Computed values

Calculations on the (001) facet of MnRhP [Pnma, orthorhombic] (14.0 Å film) with DFT-PBEsol yield a surface energy of 1.91 J/m².
Calculations on the (110) facet of IrRhIn2 [Fm-3m, cubic] (6.8 Å film) with DFT-PBEsol yield a surface energy of 1.32 J/m².
With r2SCAN+SOC, we obtain for the (10-11) facet of Pt7Ag6 [R-3m, rhombohedral] (4.5 Å film) (remark: doubtful: it includes the strain energy of another functional's geometry) a surface energy of 1.50 J/m².
With EAM (force field), we obtain for the (10-11) surface of Ag2Cu3 [R-3m] (9.4 Å film) a surface energy of 1.03 J/m².
With DFT (r2SCAN), we obtain for the (100) facet of BaYNO [Pca21, orthorhombic] (3.6 Å film) a surface energy of 0.81 J/m².
With PET-OMAD-S (machine-learned potential), we obtain for the (010) surface of NbCoB2 [Pnma] (7.9 Å film) a surface energy of 3.34 J/m².
Calculations on the (100) facet of Au4Cu [I4/m, tetragonal] (6.4 Å film) with DFT-PBEsol yield a surface energy of 1.45 J/m². In the lab, Cu0.2Au0.8 (alloy) shows a mean surface energy of 1.14 J/m² (1123 K).
With HISS, we obtain for the (010) surface of Ti6RuCu5 [Cmm2] (19.6 Å film) (remark: doubtful: it includes the strain energy of another functional's geometry) a surface energy of 1.84 J/m².